DFT results

When the point defect Mo_Al in corundum (Al2O3) (charge +2, spin 1/2, about C1 symmetry, nucleus: Al with 6 O at 1.85 to 1.98 Å, 3.57 Å from the atom with the most spin) is calculated with HSE06 (remark: the isotropic part lacks core polarization), the isotropic ²⁷Al HFCC is 7.62 MHz and the ²⁷Al dipolar hyperfine coupling b (A∥ = a_iso + 2b) is 1.01 MHz.

When Li_Al-Zn_Al in AlN (charge -1, spin 1, about Cs symmetry, nucleus: Al with 4 N at 1.86 to 1.91 Å, 4.63 Å from the atom with the most spin, mean of 4 alike) is calculated with r²SCAN on HSE06 geometries (remark: the isotropic part lacks core polarization), the isotropic ²⁷Al HFCC is -13.8 MHz and the ²⁷Al dipolar hyperfine coupling b (A∥ = a_iso + 2b) is 0.41 MHz.